compound	space group	system	expt.	theory	ΔE_f [eV per atom]
intermetallic LiMgAuSn	F-43m	-	-	DFT-r2SCAN	-0.42
ZnTiN2	P3m1	-	-	DFT-HSE06	-0.92
silver tantalum chloride AgTaCl7	P-1	-	-	r²SCAN+rVV10	-1.26
zirconium iron cobalt antimonide Zr2FeCoSb2	P-4m2	-	-	DFT-PBE	-0.60
ordered K1.5Li1.5As	R-3m	-	-	DFT-r2SCAN	-0.62
ThSnF6	P3	-	-	DFT-r2SCAN	-3.63
Co3O3(OH)	Pm	-	-	r²SCAN+U	-1.10
vanadium rhodium platinum boride V4RhPtB4	Pmmm	-	-	DFT-r2SCAN	-0.71
dysprosium indium sulfide DyIn3S6	I4_1/amd	no spin	-	DFT-r2SCAN	-1.14
CsAlTeS	Ima2	-	-	HSEsol	-1.11
calcium iron sulfide CaFe2S4	Cccm	-	-	DFT-r2SCAN	-1.06
cadmium indium chloride CdInCl3	Pnma	-	-	r²SCAN+rVV10	-1.27
intermetallic KPdPtZn3	P-6m2	-	-	DFT-r2SCAN	-0.39
magnesium aluminum selenide MgAl2Se4	Fd-3m	-	-	r²SCAN+rVV10	-1.12
LaLuAl2O6	R3	-	-	DFT-r2SCAN	-3.56
iron monoantimonide	P6_3/mmc	-	formation enthalpy -10 kJ/mol	DFT-PBE	0.01
LiSbO3	Fddd	-	-	DFT-PBE	-1.58
aluminum chromium oxide Al2CrO4	Imma	-	-	r²SCAN+U+rVV10	-2.83
Rh4CdSbAs2	P4/mmm	-	-	DFT-PBE	-0.33
sodium beryllium arsenide NaBeAs	P6_3/mmc	-	-	r²SCAN+rVV10	-0.53
intermetallic Sc2Zr6In	P3m1	-	-	DFT-r2SCAN	-0.09
vanadium cobalt germanide VCoGe	Pnma	no spin	-	DFT-r2SCAN	-0.24
sodium aluminum selenide NaAlSe2	I-4	no spin	-	r²SCAN+rVV10	-1.11
Cs2LiAlH6	P-3m1	-	-	DFT-r2SCAN	-0.38